Simulation summary

When self-trapped holes (a peroxide at charge +2) in amorphous Ga-Zn oxide (Ga:Zn = 5:1) (on atoms within a few Å of an O site at the top of the valence band, originally bonded to Ga at 1.83 Å, Ga at 1.84 Å, Zn at 2.01 Å) is calculated with HISS (remark: a learned potential made the glass; not checked against measurements, and a related check on crystals missed; one site in one model), the transition level below conduction band (+2/0) is 3.15 eV and the transition level above valence band (+2/0) is 1.48 eV.
When self-trapped holes (a peroxide at charge +2) in amorphous In-Ga-Zn oxide (In:Ga:Zn = 3:1:1) (mean over sites at the top of the valence band) is calculated with HSE06 (relaxed in HSE06) (remark: a learned potential made the glass; not checked against measurements, and a related check on crystals missed), the transition level below conduction band (+2/0) is 1.38 eV, the transition level below conduction band (+2/+1) is 1.06 eV, the transition level below conduction band (+1/0) is 1.69 eV, the transition level above valence band (+2/0) is 0.92 eV, the transition level above valence band (+2/+1) is 1.23 eV and the transition level above valence band (+1/0) is 0.60 eV.
When oxygen interstitial defect in a-In-Ga-O, In/Ga = 1/5 (site hosting a peroxo group at defect charge 0, one O having Ga and In neighbors at 1.89 and 2.19 Å respectively, its partner two Ga at 1.92 and 1.99 Å) is calculated with DFT (r2SCAN) (remark: a learned potential made the glass; not checked against measurements, and a related check on crystals missed; a single hole may be bound too weakly; one site in one model; a lower form of another sort isn't counted), the transition level below conduction band (0/-1) is 1.06 eV, the transition level below conduction band (-1/-2) is 1.63 eV, the transition level above valence band (0/-1) is 0.96 eV and the transition level above valence band (-1/-2) is 0.39 eV.
When self-trapped holes (a peroxide at charge +2) in amorphous In-Ga oxide (In:Ga = 3:1) (on atoms within a few Å of an O site at the top of the valence band, originally bonded to In at 2.02 Å, In at 2.05 Å, In at 2.10 Å) is calculated with DD-PBE0 (remark: a learned potential made the glass; not checked against measurements, and a related check on crystals missed; one site in one model), the transition level below conduction band (+2/0) is 1.69 eV and the transition level above valence band (+2/0) is 1.41 eV.
When a single N-for-O substitution in amorphous-phase In2O3 (O site, first coordination shell in the undefected structure: 3 In at 2.04, 2.05, 2.10 Å) is calculated with HISS (remark: a learned potential made the glass; not checked against measurements, and a related check on crystals missed; a single hole may be bound too weakly; one site in one model; may include the glass's own relaxation), the transition level below conduction band (+1/0) is 0.56 eV, the transition level below conduction band (0/-1) is 0.64 eV, the transition level above valence band (+1/0) is 2.51 eV and the transition level above valence band (0/-1) is 2.44 eV.
When a-InGaZnO (In:Ga:Zn = 4:1:1) with one O atom replaced by N (in place of an O atom that was bonded to four In atoms at 2.05, 2.18, 2.26 and 2.46 Å) is calculated with DD-PBE0 (remark: a learned potential made the glass; not checked against measurements, and a related check on crystals missed; one site in one model), the transition level below conduction band (+1/-1) is 0.69 eV and the transition level above valence band (+1/-1) is 2.27 eV.
We ran HISS on amorphous indium zinc oxide (1:3 In:Zn) with one O replaced by F (O site originally coordinated by three In (2.08, 2.11, 2.35 Å) and one Zn (2.15 Å)) (remark: a learned potential made the glass; not checked against measurements; one site in one model) and found that its transition level below conduction band (+1/-1) is -1.50 eV.
When an interstitial O2 molecule in amorphous In-Ga-Zn oxide (In:Ga:Zn = 2:3:1) (site next to a void, relaxing at q = 0 to triplet O2 with one O–Zn bond of 2.21 Å and no metal bond on the other O) is calculated with HISS (remark: a learned potential made the glass; not checked against measurements, and a related check on crystals missed; one site in one model), the transition level below conduction band (0/-2) is 1.34 eV, the transition level below conduction band (0/-1) is 1.71 eV and the transition level below conduction band (-1/-2) is 0.98 eV.
When interstitial molecular O2 in amorphous indium zinc oxide (In:Zn = 2:1) (at a site beside a void where it rests at charge 0 as a triplet O2 molecule, with O bonded to Zn at 2.33 Å, and O bonded to Zn at 2.35 Å) is calculated with HISS (remark: a learned potential made the glass; not checked against measurements, and a related check on crystals missed; one site in one model; includes a lasting rearrangement of the glass), the transition level below conduction band (0/-2) is 1.17 eV, the transition level below conduction band (0/-1) is 1.33 eV and the transition level below conduction band (-1/-2) is 1.01 eV.
When amorphous indium zinc oxide (1:1 In:Zn) with one O replaced by N (at an O position whose bonds measured 1.86 and 1.88 Å to Zn and 2.07 Å to In before the defect was introduced) is calculated with DD-PBE0 (remark: a learned potential made the glass; not checked against measurements, and a related check on crystals missed; a single hole may be bound too weakly; one site in one model), the transition level below conduction band (+1/0) is 1.12 eV, the transition level below conduction band (0/-1) is 0.43 eV, the transition level above valence band (+1/0) is 1.43 eV and the transition level above valence band (0/-1) is 2.12 eV.
When interstitial molecular O2 in amorphous gallium zinc oxide (Ga:Zn = 1:1) (cavity-adjacent position occupied in the 0 charge state by spin-triplet O2, both O atoms uncoordinated by metal) is calculated with HISS (remark: a learned potential made the glass; not checked against measurements, and a related check on crystals missed; one site in one model), the transition level below conduction band (0/-1) is 1.03 eV.
We ran DFT (r2SCAN) on N on O's site in amorphous In-Ga-Zn oxide (In:Ga:Zn = 1:3:2) (at an O site originally bonded to Ga at 1.89 Å, Zn at 1.99 Å, Zn at 1.99 Å, Zn at 2.00 Å) (remark: a learned potential made the glass; not checked against measurements, and a related check on crystals missed; the RPA puts such levels lower in energy; one site in one model) and found that its transition level below conduction band (+1/-1) is 0.73 eV.
When an interstitial O2 molecule in amorphous In-Ga-Zn oxide (In:Ga:Zn = 3:1:2) (cavity-adjacent position occupied in the 0 charge state by spin-triplet O2, both O atoms uncoordinated by metal) is calculated with hybrid DFT (HSE06) (remark: a learned potential made the glass; not checked against measurements, and a related check on crystals missed; one site in one model), the transition level below conduction band (0/-1) is -0.09 eV.
When interstitial hydrogen in amorphous indium gallium zinc oxide (In:Ga:Zn = 3:2:1) (sample-averaged value) is calculated with DFT (r2SCAN) (remark: a learned potential made the glass; not checked against measurements; the RPA puts such levels lower in energy), the transition level below conduction band (+1/-1, between each charge's most stable site, counting only the hydride at -1) is -1.11 eV.
We ran hybrid DFT (HSE06) on interstitial O in a-InGaZnO4 cooled at a rate of 3 K ps⁻¹ (at a site where it rests at charge 0 as a peroxide ion, with O bonded to Zn at 1.97 Å, Ga at 2.11 Å, In at 2.29 Å, and O bonded to Zn at 2.08 Å, Zn at 2.14 Å) (remark: a learned potential made the glass; not checked against measurements, and a related check on crystals missed; the RPA puts such levels lower in energy; one site in one model; includes a lasting rearrangement of the glass) and found that its transition level below conduction band (0/-2) is 1.04 eV.
When a single F-for-O substitution in amorphous-phase Ga2O3 (O site, first coordination shell in the undefected structure: 3 Ga at 1.81, 1.87, 1.92 Å) is calculated with HISS (remark: a learned potential made the glass; not checked against measurements; one site in one model; includes a lasting rearrangement of the glass), the transition level below conduction band (+1/-1) is 0.48 eV.
When an O vacancy in amorphous In-Ga-Zn oxide (In:Ga:Zn = 1:3:6) (154-atom sample no. 4) is calculated with HSE06 (relaxed in HSE06) (remark: a learned potential made the glass; not checked against measurements; the RPA puts such levels lower in energy; corrected for the glass's own relaxation), the transition level below conduction band (+2/0, between each charge's most stable site) is 0.13 eV.
When interstitial O in amorphous In-Ga-Zn oxide (In:Ga:Zn = 1:1:4) (at a site where it rests at charge 0 as a peroxide ion, with O bonded to Zn at 1.94 Å, Zn at 1.94 Å, In at 2.54 Å, and O bonded to In at 2.12 Å, Zn at 2.21 Å) is calculated with HSE06 (relaxed in HSE06) (remark: a learned potential made the glass; not checked against measurements, and a related check on crystals missed; one site in one model; a lower form of another sort isn't counted), the transition level below conduction band (0/-1) is 0.48 eV, the transition level below conduction band (-1/-2) is 1.51 eV, the transition level above valence band (0/-1) is 1.88 eV and the transition level above valence band (-1/-2) is 0.84 eV.
When V_O in a-Ga-Zn-O (Ga:Zn = 1:2) (sample-averaged value) is calculated with HISS (remark: a learned potential made the glass; not checked against measurements), the transition level below conduction band (+2/0, between each charge's most stable site) is 0.42 eV.
When oxygen interstitial defect in a-In-Zn-O, In/Zn = 1/5 (at a site where it rests at charge 0 as a peroxide ion, with O bonded to In at 2.16 Å, In at 2.21 Å, and O bonded to Zn at 1.97 Å, Zn at 2.00 Å) is calculated with DFT (r2SCAN) (remark: a learned potential made the glass; not checked against measurements, and a related check on crystals missed; a single hole may be bound too weakly; one site in one model; a lower form of another sort isn't counted), the transition level below conduction band (0/-1) is 0.49 eV, the transition level below conduction band (-1/-2) is 0.74 eV, the transition level above valence band (0/-1) is 0.37 eV and the transition level above valence band (-1/-2) is 0.12 eV.
We ran HSE06 (relaxed in HSE06) on an interstitial O2 molecule in amorphous In-Ga-Zn oxide (In:Ga:Zn = 2:1:2) (mean over sites beside voids) (remark: a learned potential made the glass; not checked against measurements, and a related check on crystals missed) and found that its transition level below conduction band (0/-2) is 0.43 eV, its transition level below conduction band (0/-1) is 0.58 eV and its transition level below conduction band (-1/-2) is 0.27 eV.
We ran hybrid DFT (HSE06) on an O vacancy in amorphous In-Ga-Zn oxide (In:Ga:Zn = 1:2:1) (mean over sites) (remark: a learned potential made the glass; not checked against measurements; the RPA puts such levels lower in energy) and found that its transition level below conduction band (+2/0) is 0.19 eV, its transition level below conduction band (+2/0, after any downhill hop at each charge) is -0.13 eV and its transition level below conduction band (+2/0, with both charges kept at one site) is 0.28 eV.
When interstitial molecular O2 in amorphous indium gallium oxide (In:Ga = 2:1) (site adjoining a void, optimized at q = 0 to O2 of spin multiplicity 3, one O with a 2.46 Å bond to In, the other with no M–O bond) is calculated with DFT (r2SCAN) (remark: a learned potential made the glass; not checked against measurements, and a related check on crystals missed; one site in one model), the transition level below conduction band (0/-2) is 0.84 eV, the transition level below conduction band (0/-1) is 1.10 eV and the transition level below conduction band (-1/-2) is 0.58 eV.
We ran hybrid DFT (HSE06) on an O vacancy in amorphous In-Ga-Zn oxide (In:Ga:Zn = 4:2:3) (168-atom sample no. 6) (remark: a learned potential made the glass; not checked against measurements; the RPA puts such levels lower in energy; corrected for the glass's own relaxation) and found that its transition level below conduction band (+2/0, between each charge's most stable site) is -0.23 eV.
When interstitial molecular O2 in amorphous indium zinc oxide (In:Zn = 5:1) (cavity-adjacent position occupied in the 0 charge state by spin-triplet O2, both O atoms uncoordinated by metal) is calculated with HISS (remark: a learned potential made the glass; not checked against measurements, and a related check on crystals missed; one site in one model), the transition level below conduction band (0/-2) is 0.47 eV, the transition level below conduction band (0/-1) is 0.58 eV and the transition level below conduction band (-1/-2) is 0.36 eV.
When N on O's site in amorphous In-Ga-Zn oxide (In:Ga:Zn = 2:1:3) (at an O site originally bonded to Ga at 1.78 Å, Zn at 1.88 Å, Zn at 1.97 Å) is calculated with hybrid DFT (HSE06) (remark: a learned potential made the glass; not checked against measurements, and a related check on crystals missed; the RPA puts such levels lower in energy; one site in one model), the transition level below conduction band (+1/-1) is 0.34 eV.
When interstitial molecular O2 in amorphous indium gallium oxide (In:Ga = 1:1) (cavity-adjacent position occupied in the 0 charge state by spin-triplet O2, both O atoms uncoordinated by metal) is calculated with hybrid DFT (HSE06) (remark: a learned potential made the glass; not checked against measurements, and a related check on crystals missed; one site in one model), the transition level below conduction band (0/-2) is 0.52 eV, the transition level below conduction band (0/-1) is 0.54 eV and the transition level below conduction band (-1/-2) is 0.50 eV.